Computed values

Within PBEsol+DMFT, Zn2MnBa2P2O2 in I4/mmm is found to have a maximum long-time d-shell magnetic moment in the paramagnetic phase of 4.684 μ_B and a max. instantaneous d moment of 4.715 μ_B. HgCdBeTe3 in Cm was studied in rSCAN, where its mean atomic volume equals 30.6 Å^3/atom. ZrFe4Si3 in P4/mmm was studied in HISS, where its stiffness matrix element C44 equals 148.8 GPa, its VRH Poisson's ratio equals 0.239, its polycrystalline longitudinal sound velocity equals 8.210 km/s, its aggregate shear-wave velocity VS equals 4.805 km/s and its Debye temperature from elastic constants equals 710.5 K. Within PET-OMAD-S (machine-learned potential), IrNaTe2 in P-3m1 is found to have a Voigt–Reuss–Hill shear modulus of 27.40 GPa, a modulus of elasticity (Hill average) of 70.06 GPa, a stiffness matrix element C11 of 120.0 GPa, a stiffness matrix element C12 of 41.72 GPa, a stiffness matrix element C13 of 32.43 GPa and a stiffness matrix element C33 of 56.95 GPa.